Task: estimate the rev-vdW-DF2 result for trigonal TaMoS₂Se₂ (P3m1, trigonal) (+0.75% [1-100]/[11-20] shear strain).
Answer: average DOS within approximately ±0.2 eV of the Fermi level 0.433 states/eV per atom, E(ε) − E(0) 0.235 meV/atom and shear stress 0.486 GPa

Q: What does DFT (PBE) give for hexagonal YRu₃AlSi (P6₃/mmc, hexagonal)?
A: The atomic volume is 16.6 Å3/atom.

Q: What does DFT (PBE) give for orthorhombic ZrTaSi₂ (Pmmm, orthorhombic) (under 4 GPa pressure)?
A: The unit-cell parameter a is 3.716 Å, the lattice constant b is 3.786 Å, the c-axis lattice parameter is 4.692 Å, the ρ is 8.260 g cm⁻³, the mean nearest-neighbor separation is 2.652 Å and the minimum first-shell distance around Ta is 2.652 Å.

Q: What does DFT (PBEsol) give for orthorhombic Hf₂ZrSiO₈ (Amm2, orthorhombic)?
A: The E_f is -3.22 eV per atom.